SnGe3Si8 in P3m1 by HISS+SOC -> volume 22 Å³ per atom